Calculated properties

Task: estimate the HSE06 result for BaCuBi(110) in No. 109 (10.0 Å film).
Answer: ionization energy 3.71 eV

Q: What does HSE06 give for SnPtO$_{4}$(110) in No. 109 (6.9 Å film)?
A: The ionization energy is 7.83 eV.

Task: estimate the r2SCAN result for TlHgCl$_{3}$(010) in No. 62 (8.6 Å film).
Answer: ionization energy 6.93 eV

Q: What does vdW-DF2 give for AgH$_{3}$NBr(010) in No. 11 (11.8 Å film)?
A: The ionization energy is 5.65 eV.

Q: What does LDA give for Cu$_{2}$HgGeS$_{2}$Te$_{2}$(110) in No. 42 (14.5 Å film) (remark: doubtful: the cells may differ in a second way, such as a distortion that only some of them made, so their differences needn't come from the stated change)?
A: The ionization energy is 5.25 eV.

Q: What does HSE06 give for a (100) film of RbMgAgTe2 (about 9 Å thick, with Se for the outermost Te)?
A: The ionization energy is 4.50 eV.

Q: What does HSEsol give for a neutral Te vacancy (next to 3 Sb) in a sheet of ScSbSe2Te (30-atom cell) (remark: doubtful)?
A: The ionization energy is 5.15 eV.

Q: What does WC give for Se at the Te position (Se$_{\mathrm{Te}}$) in a sheet of Li$_{2}$TeI$_{6}$ (1 in 7)?
A: The ionization energy is 6.35 eV.

Q: What does r2SCAN give for the (11-20) surface of Ga2Al2NP3 in P3m1 (9.2 Å film)?
A: The ionization energy is 5.59 eV.

Task: estimate the LDA result for a neutral vacant Se site (Va$_{\mathrm{Se}}$) (site 1 of 3) in a sheet of InGa$_{5}$Te$_{3}$Se$_{3}$ (36-atom cell) (remark: doubtful).
Answer: ionization energy 5.16 eV

Q: What does PBEsol give for Li$_{2}$TiN$_{2}$(11-20) in No. 164 (9.1 Å film)?
A: The ionization energy is 3.71 eV.

Task: estimate the PBEsol result for KHO(010) in No. 14 (5.9 Å film).
Answer: ionization energy 3.82 eV

Q: What does LDA give for Pb$_{3}$Sn$_{2}$SeTe$_{4}$(100) in No. 44 (8.9 Å film)?
A: The ionization energy is 4.67 eV.

Q: What does BLYP give for the (11-20) surface of Na4AgCl5 in R-3m (7.9 Å film)?
A: The ionization energy is 5.13 eV.

Q: What does TM give for a free-standing 2D crystal of HfZrS$_{3}$Te in No. 6 (1 layer) (remark: doubtful)?
A: The ionization energy is 5.06 eV.

Task: estimate the PBEsol result for CaMnOS(100) in No. 36 (7.5 Å film) (remark: not the ground state; doubtful: the cells may differ in a second way, such as a distortion that only some of them made, so their differences needn't come from the stated change).
Answer: ionization energy 3.48 eV

Task: estimate the vdW-DF2 result for a free-standing 2D crystal of Zr$_{2}$Sn$_{2}$S$_{7}$Se in No. 6 (1 layer) (remark: doubtful).
Answer: ionization energy 6.80 eV

Task: estimate the HISS result for MnTiF$_{6}$(001) in No. 225 (4.0 Å film).
Answer: ionization energy 9.47 eV

Q: What does optB88-vdW give for SnGe(10-11) in No. 194 (10.9 Å film, hydrogen-capped)?
A: The ionization energy is 4.31 eV.

Task: estimate the HISS result for the (110) surface of NaLiZnSe2 in C2/m (15.2 Å film).
Answer: ionization energy 6.04 eV

Task: estimate the BLYP+D3 result for HgZnSe$_{2}$(100) in No. 33 (3.6 Å film).
Answer: ionization energy 5.30 eV

Task: estimate the HSE06+D3(BJ) result for a free-standing 2D crystal of Hf$_{2}$SeTe$_{3}$ in No. 6 (2 layers) (remark: doubtful).
Answer: ionization energy 4.98 eV

Task: estimate the r2SCAN+D3(BJ)-ATM result for InAl$_{2}$P$_{2}$Sb(010) in No. 44 (12.4 Å film).
Answer: ionization energy 4.60 eV

Task: estimate the r2SCAN+rVV10 result for KTaN$_{2}$(110) in No. 122 (8.2 Å film).
Answer: ionization energy 3.66 eV